binary-encounter-Bethe (BEB) theory on G0W0 levels//ωB97X-D3(BJ) gives gaseous Zr(O)H2 (name: dihydridooxozirconium) (remark: not checked against measurements) a total electron-impact ionization cross section at 12 eV of 0.480 Å², a total electron-impact ionization cross section at 15 eV of 1.92 Å², a total electron-impact ionization cross section at 20 eV of 3.82 Å², a total electron-impact ionization cross section at 30 eV of 5.94 Å², a total electron-impact ionization cross section at 50 eV of 7.47 Å² and a total electron-impact ionization cross section at 70 eV of 7.77 Å².
r2SCAN+rVV10//rev-vdW-DF2 gives the reaction cyclo[CH2CH2CHCHCH]* → CpH* + H* on Al-terminated NiAl(100) (remark: the same calculation in rev-vdW-DF2 missed its lab check; the barrier may be too low, as DFT didn't follow the whole path) an activation barrier from the adsorbed reactant of 0.91 eV.
DFT-r2SCAN predicts that an O atom (bonded to 1 In and 3 Ga; 3.25 Å from the defect) at an O vacancy with one H 3.5 Å away (charge -1; as H on metal; the missing O was bonded to 1 In and 2 Ga; the metals nearest to the vacant site are In at 1.5 Å, Ga at 1.7 Å, In at 2.6 Å, Ga at 2.9 Å and Ga at 3.2 Å) in In-Ga-Zn oxide (amorphous, 1:2:1 metal atomic ratio) (remark: not checked against measurements; a learned potential made the glass; metals trap two of the electrons, and in HSE06 such forms are almost never as stable as charge +1; without the cell's charged background, about 0.2 eV higher per unit of positive charge; with the core hole its sign may differ) has an initial-state O 1s binding-energy shift (relative to its element's mean in the defect-free film) of -0.17 eV and an initial-state O 1s binding-energy shift (relative to the same atom without the defect) of -0.12 eV.
rev-vdW-DF2 predicts that the surface reaction N2H4(ads) → 2 NH2(ads) on Rh(211) with 1.7 EtCp per nm² coadsorbed (A = 1.78 nm²) (remark: this method missed its lab check on clean surfaces' barriers) has an activation barrier from the adsorbed reactant of 0.29 eV and a reverse activation barrier from the separately adsorbed products of 2.53 eV.
DFT-r2SCAN predicts that an isolated [100] wire in vacuum, 1.02 nm in diameter, of titanium monosilicide in No. 62 (Ti18Si18 per period, 36 atoms in total) (remark: magnetic here, unlike the bulk, perhaps spuriously) has a mean change in bond length on relaxing from the ideal cut of -0.8 % and a largest distance between nuclei across the wire of 9.2 Å.
r2SCAN+rVV10 predicts that an O atom (in HO2; bonded to H and O) of the adsorbed product of the step OH* + H2O2 → OOH* + H2O on hydroxyl-terminated beta-Ga2O3 (010) surface carrying 5.8 OH/nm² at terminal sites and 5.8 OH/nm² at bridging sites (at a coverage of 0.73/nm²) (remark: the product may have lower forms) has a bond length O-H of 0.97 Å, a bond length O-O of 1.46 Å and a height above the adsorbate-free surface's top heavy atom of 0.2 Å.
rev-vdW-DF2 predicts that Ru(10-10) with subsurface interstitial N (nitrogen overlayer of 10.1 atoms/nm² (7 per cell), most loosely bound atom at its most stable interstitial site 2.15–4.3 Å deep, others left adsorbed) has a largest displacement of a host atom (in the cell, from all its N atoms together) of 0.64 Å and a strain energy of the host lattice (in the cell, from all its N atoms together) of 2.85 eV.
PBE0-D3(BJ) on r2SCAN+rVV10 geometries gives the reaction P=O + H2 → P(H)-OH of one molecule with one P=O bond in phosphosilicate glass with one P to eight Si (modelled as Si32P4O74) (at one 1.45 Å bond picked as typical, with the attacked P bonded to O at 1.45, O at 1.57, O at 1.58 and O at 1.58 Å, and the double bond's O to 1 P) (remark: barely checked against measurements; the glass is a bond-switching model; probably about 0.2 eV too low, to judge by coupled cluster on molecules) a transition-state energy (relative to the free gas and the empty glass) of 2.11 eV and an activation barrier (from the molecule's lowest state beside the bond) of 2.24 eV.
ωB97X-D3(BJ) gives the reactant complex of the gas-phase ligand exchange AlH(C2H5)2 + AlH3 → AlH2(C2H5) + AlH2(C2H5) (2S+1 = 1) a Al-C distance (bond that the reaction forms) of 3.86 Å and a Al-C Mayer bond order (bond that the reaction forms) of 0.00.
r2SCAN+rVV10 gives an S atom (bonded to 2 Si and Ti of the surface) of reacted SOCl2 (split into S (on Si and Ti), O (on Si and Ti) and 2 × Cl (on Ti)) on clean C54-TiSi2(001) (at a coverage of 0.64/nm²) (remark: the thin slab distorts; the surface is metastable, as it has a lower form; other products may be lower) a shortest bond length S-Si (to the surface) of 2.22 Å, a longest bond length S-Si (to the surface) of 2.25 Å, a bond length S-Ti (to the surface) of 2.52 Å and a height above the adsorbate-free surface's top heavy atom of 1.4 Å.
PBEsol (partly with r2SCAN force constants) + T-matrix and Boltzmann transport gives a selenium dopant on a nitrogen site in beta-silicon nitride (N(2c) site on the C_3 axis, q = -1, no phonon–carrier scattering, n_def = 1×10²⁰ cm⁻³, T = 300 K, BTE-RTA) (remark: the same calculation in r2SCAN missed its lab check on dopants that give free carriers; the defect's scattering is probably a little low; may not be converged in the phonon mesh; this method makes the pure crystal's conductivity far too high) a phonon frequency (below which 50% of the heat is carried) of 2.6 THz and a phonon mean free path (below which 50% of the heat is carried) of 200 nm.
r2SCAN+rVV10 predicts that a free-standing slab model of the anatase (I41/amd) TiO2 (101) surface containing 6 cation layers (bare 2×1 supercell of 39 Å² with 1 Zr substituting for Ti, dopants in cation layer 2 from the surface) (remark: not checked against measurements) has a mean change on doping in the bond vectors of cation layer 1 (counted from the face near the dopants) of 0.02 Å, a mean change on doping in the bond vectors of cation layer 2 (counted from the face near the dopants) of 0.09 Å, a mean change on doping in the bond vectors of cation layer 3 (counted from the face near the dopants) of 0.04 Å, a mean change on doping in the bond vectors of cation layer 4 (counted from the face near the dopants) of 0.02 Å, a mean change on doping in the bond vectors of cation layer 5 (counted from the face near the dopants) of 0.01 Å and a mean change on doping in the bond vectors of cation layer 6 (counted from the face near the dopants) of 0.00 Å.
PBEsol on HSE06 geometries predicts that the aluminum-magnesium pair (Al_C–Mg_C) in carbon in No. 227 (charge +1, spin 1, about C3v symmetry, nucleus: C with 4 C at 1.51 to 1.55 Å, 1.51 Å from the atom with the most spin, mean of 6 alike) has an isotropic ¹³C hyperfine coupling a of -3.67 MHz, an axial ¹³C hyperfine coupling b (A∥ = a + 2b) of 1.48 MHz and a net spin on the atom (in its Voronoi cell) of 0.017 electrons.
LAK on r2SCAN geometries predicts that an O atom (bonded to 4 In; 3.70 Å from the defect) at an O vacancy (charge +2; the missing O was bonded to 2 In and 1 Zn; nearest metals In at 2.4 Å, Zn at 2.5 Å, In at 2.6 Å, In at 3.3 Å and In at 3.6 Å) in In-Ga-Zn oxide (amorphous, 10:1:1 metal atomic ratio) (remark: such values missed their lab check; a learned potential made the glass; the structure isn't a minimum in HSE06; includes a lasting rearrangement of the glass) has a quadrupole coupling C_Q of ¹⁷O of 2.68 MHz.
r2SCAN+rVV10 gives the band of the Si-H stretch of SiH2 bonded to Cl and Ge (the lower in wavenumber of 2 such; one mode per cell) at the reacting site after the step SiH2Cl2(g) → SiH2Cl* + Cl* (at two bonded surface atoms (bare Si and bare Ge)) on otherwise H-terminated Si(110) (simulation cell of 1.3 nm²) (remark: the product may have lower forms) a harmonic wavenumber of 2204 cm-1, an anharmonic wavenumber (Morse estimate) of 2125 cm-1 and a harmonic wavenumber with D in place of H of 1580 cm-1.
r2SCAN-D4//ωB97X-D3(BJ) predicts that the gas-phase dissociative ionization e⁻ + Zr(OMe)4(NCMe) → Zr(OMe)4 + MeCN⁺ + 2 e⁻ (NCMe: acetonitrile) (remark: not checked against measurements) has a thermochemical threshold energy at 0 K of 11.99 eV.
LAK on r2SCAN geometries gives an O atom (neighbours Ga at 1.80 Å (which has 4 O), Ga at 1.85 Å (4 O), In at 2.24 Å (6 O); 1.92 Å from the defect) at an O vacancy (charge +2; the missing O was bonded to 3 Ga; nearest metals Ga at 2.2 Å, Ga at 2.5 Å, Ga at 2.6 Å, Ga at 2.8 Å and Ga at 3.1 Å) in indium gallium oxide (amorphous, 2 In per 1 Ga) (remark: such values missed their lab check; a learned potential made the glass; the structure isn't a minimum in HSE06) a quadrupole coupling C_Q of ¹⁷O of -5.90 MHz and a field-gradient asymmetry η of 0.84.
DFT-PBEsol gives antipolar orthorhombic (Pbca) ZrO2 with Tm on 12.5% of the cation sites and compensating vacancies on 3.12% of the O sites (stress-free, one quasi-random Zr28Tm4O62 cell) (remark: not checked against measurements) an energy relative to the polar Pca21 phase of -9.8 meV per formula unit.
DFT-HSE06 predicts that interstitial hydrogen near the interface between GeO2 and Ge(110) (7.7 Å on the Ge side of interface 1, coordinated by 2 Ge at charge +1 and by 1 Ge at charge -1) (remark: one site in one model; its depth differs with its charge; this method missed its lab check; includes rebonding) has a mass-weighted displacement ΔQ between the charge states (+1/-1) of 9.1 amu^½ Å.
PBEsol on r2SCAN geometries gives lithium diffusion by exchange with a vacancy in Ni2Al3 in No. 164 (at an Al lattice site with a paired Al vacancy, rich limits bounded by the pure elements or by spontaneously forming vacancies, no competing compounds included) (remark: the same calculation in r2SCAN missed its lab check; an upper bound; diffusion in real samples may be far faster) an activation energy of diffusion with equilibrium vacancies (Ni-rich) of 2.75 eV and an activation energy of diffusion with equilibrium vacancies (Al-rich) of 3.78 eV.
rev-vdW-DF2 gives Cu(Me-amd) adsorbed on Al/Cu-terminated θ-CuAl2(101) (Me-amd: N,N'-dimethylacetamidinate) a zero-point energy change on adsorption of 0.1 eV, a net Bader charge on the adsorbate of -1.46 e, a work function change on adsorption (one adsorbate per 1.41 nm²) of -0.88 eV and a highest harmonic wavenumber of the adsorbate of 3061 cm-1.
r2SCAN + T-matrix and Boltzmann transport gives a carbon dopant on a tellurium site in cubic zinc telluride ([defect] = 1×10²⁰ cm⁻³, q = -2, ignoring scattering from mobile carriers) (remark: this method missed its lab check on dopants that give free carriers; the defect's scattering is probably a little low) a mean phonon-defect scattering rate from the force-constant change alone (0.5 THz) of 0.096 ns⁻¹, a mean phonon-defect scattering rate from the force-constant change alone (1 THz) of 2.3 ns⁻¹, a mean phonon-defect scattering rate from the force-constant change alone (1.5 THz) of 35 ns⁻¹ and a mean phonon-defect scattering rate from the force-constant change alone (2 THz) of 93 ns⁻¹.
rev-vdW-DF2 predicts that a bilayer of BiTeCl (Te-Bi-Cl from the bottom) on BiTeCl (Cl-Bi-Te from the bottom) in AcB CbA stacking (bottom-up stacking notation, uppercase anions) (remark: not checked against measurements) has an interlayer shear mode of rigid layers of 11.9 cm-1 and an interlayer breathing mode of rigid layers of 24.4 cm-1.
non-spin-polarized r2SCAN+rVV10//rev-vdW-DF2 predicts that the reaction Me-amd* → CH3NC(CH3)NCH2* + H* on η2-CuAl(001) (Me-amd: N,N'-dimethylacetamidinate) (remark: the same calculation in rev-vdW-DF2 missed its lab check; these minima needn't be the lowest) has a forward barrier from the local minimum just before the transition state of 1.768 eV and a reverse barrier from the local minimum just after the transition state of 0.888 eV.
PBEsol on HSE06 geometries gives Ta on Hf's site next to interstitial N in monoclinic HfO2 in P21/c (charge -3, spin 1/2, about C1 symmetry, nucleus: Hf with 7 O at 2.04 to 2.65 Å and 1 N at 2.14 Å, 3.02 Å from the atom with the most spin) a net spin on the atom (in its Voronoi cell) of 0.058 electrons.
DFT-HSE06 predicts that the niobium-hydrogen pair (Nb_Zr–H_i) in monoclinic zirconium oxide (charge +1, spin 1/2, about C1 symmetry, nucleus: Zr with 7 O at 2.05 to 2.26 Å, 3.54 Å from the atom with the most spin) has a net spin on the atom (in its Voronoi cell) of 0.003 electrons, a net s spin on the atom (in its PAW sphere) of 0.001 electrons and a net d spin on the atom (in its PAW sphere) of 0.002 electrons.
harmonic transition-state theory on rev-vdW-DF2 gives the reaction HfCp2* → Hf(cyclo[CCHCHCHCH])(Cp)* + H* on Hf/N-terminated HfN(100) (remark: this method missed its lab check on barriers) a log10 of the forward rate constant in s⁻¹ (200 °C) of 5.0, a log10 of the forward rate constant in s⁻¹ (300 °C) of 6.4, a log10 of the forward rate constant in s⁻¹ (400 °C) of 7.4 and a log10 of the backward rate constant in s⁻¹ (300 °C, per site at unit coverages) of -0.5.
rev-vdW-DF2 gives the reaction RuCp2(g) + 6 AlH3(N(CH3)3)(g) → RuAl6(s) + 6 N(CH3)3(g) + 5 C2H4(g) + 4 H2(g) (remark: this method missed its lab check, putting depositions too far uphill) an electronic reaction energy of -2.28 eV, a reaction free energy with each gas at 1 bar (200 °C) of -7.27 eV, a reaction free energy with each gas at 1 bar (300 °C) of -8.37 eV and a reaction free energy with each gas at 1 bar (400 °C) of -9.47 eV.
r2SCAN-D4/SMD//B3LYP-D4 predicts that OH⁻ attack on a WO2(OH)-OWO2OH cluster representing WO3 with W–O bond rupture in aqueous medium (1 extra explicit H2O, 1 M etchant, hydrolysis) (remark: this method missed its lab check; the metal has fewer neighbors than in many solids, so may react far more easily than its film; the metal may hold too few waters; with so few waters the barrier may be far off; ωB97M-V's barriers on metals are below measured ones; forms with a further bridge, which can be much lower, were left out) has a Gibbs energy barrier at 25 °C (largest rise from the reactants or any minimum reached first) of 24.2 kJ/mol and a log10 of the Eyring rate per bond in s⁻¹ (25 °C, 1 mol/L of etchant) of 8.5.
HSE06-D3(BJ) predicts that the band of the bend of OH bonded to Si (mixed with the Si-O stretch of OH bonded to Si; one mode per cell) at the reacting site before the step O-HfBr3* + H2S → O-HfBr2(SH)* + HBr (earlier: HfBr4 binds at O-H and loses Br as HBr) on Q³ α-cristobalite SiO2(101) surface (4.9 SiOH nm⁻²) (simulation cell of 1.6 nm²) (remark: such values missed their lab check in r2SCAN+rVV10) has a harmonic wavenumber of 908 cm-1.
HSE06-D3(BJ) on r2SCAN+rVV10 geometries gives a SnSSe monolayer on a GaSe monolayer in AbbA CbA stacking, with SnSSe ordered Se-Sn-S from the bottom (stacking sequence read from the bottom up, capital letters denote anions, lattice-matched by strain) (remark: not checked against measurements; sensitive to the layer spacing, which this method didn't relax) an energy relative to AbbA BaC stacking of -3.16 meV per unit cell.
DFT-r2SCAN predicts that a Ga atom (with a share of the trapped electrons; neighbours O at 1.85, 1.90 and 1.92 Å; nearest metal Ga at 2.44 Å; 1.75 Å from the defect) at an O vacancy (charge 0; the missing O was bonded to 1 In and 2 Ga; nearest metals Ga at 1.6 Å, Ga at 1.8 Å, In at 2.5 Å, Ga at 3.0 Å and Zn at 3.2 Å) in In-Ga-Zn oxide (amorphous, 1:3:2 metal atomic ratio) (remark: a learned potential made the glass) has a gain of s electrons in the atom's sphere (relative to the same atom without the defect) of 0.10.